First-principles data

Formula  Symmetry  Case  Method  Remark  Result
RbKSe$_{5}$  No. 8  -  DFT-PBEsol  -  m$_{h}$* (harmonic average over directions) 0.439 m_e; shear modulus (VRH average) 10.79 GPa; isotropic Young's modulus in the Voigt–Reuss–Hill (VRH) scheme 27.38 GPa; Poisson's ratio (Hill) 0.269; longitudinal wave speed c$_{L}$ in a polycrystal 2.825 km s⁻¹
Sr$_{5}$Ta$_{4}$O$_{15}$  No. 164  -  DFT-PBEsol  -  m$_{h}$* (harmonic average over directions) 1.514 m_e
ScOCl  No. 59  -  DFT (LDA)  doubtful  m$_{h}$* (harmonic average over directions) 0.894 m_e
La8Te3S9  C2  -  DFT-PBEsol  -  m$_{h}$* (harmonic average over directions) 1.349 m_e; excess enthalpy over a mechanical mixture of Fddd La$_{2}$Te$_{3}$ and Fddd La$_{2}$S$_{3}$ 4.804 meV atom⁻¹
Pb$_{2}$SnSeTe$_{2}$  No. 156  -  SCAN  doubtful  m$_{h}$* (harmonic average over directions) 0.087 m_e
BaTa$_{2}$Se$_{6}$  No. 12  -  DFT-r2SCAN  -  m$_{h}$* (harmonic average over directions) 0.408 m_e
InSiS$_{3}$  No. 12  2D sheet, 1 ML  PBEsol+D3(BJ)  -  m$_{h}$* (harmonic average over directions) 0.827 m_e
MgB2S4  I4/m  -  PBEsol+D3(BJ)  -  m$_{h}$* (harmonic average over directions) 0.653 m_e
ZrTeS$_{4}$  No. 12  -  MS-B86bl  -  m$_{h}$* (harmonic average over directions) 0.317 m_e
CsTlO$_{2}$  No. 166  -  WC  doubtful  m$_{h}$* (harmonic average over directions) 1.111 m_e
KTlSe$_{3}$  No. 36  -  r2SCAN+SOC  -  m$_{h}$* (harmonic average over directions) 1.011 m_e
Rb$_{2}$KCu$_{3}$As$_{2}$  No. 166  -  DFT-PBEsol  -  m$_{h}$* (harmonic average over directions) 1.010 m_e; shear modulus (VRH average) 8.91 GPa; isotropic Young's modulus in the Voigt–Reuss–Hill (VRH) scheme 23.91 GPa; single-crystal elastic constant C11 40.94 GPa; single-crystal elastic constant C12 12.94 GPa; single-crystal elastic constant C13 18.26 GPa
TlHfSe$_{2}$Cl  No. 11  -  N12  -  m$_{h}$* (harmonic average over directions) 2.781 m_e
MgSn$_{3}$O$_{4}$  No. 12  -  rVV10  doubtful  m$_{h}$* (harmonic average over directions) 1.174 m_e
Mg$_{2}$Cd$_{2}$SeTe$_{3}$  No. 38  -  EV93  -  m$_{h}$* (harmonic average over directions) 0.397 m_e
Fr2HCl  R-3m  -  DFT-HSE06  doubtful  m$_{h}$* (harmonic average over directions) 3.306 m_e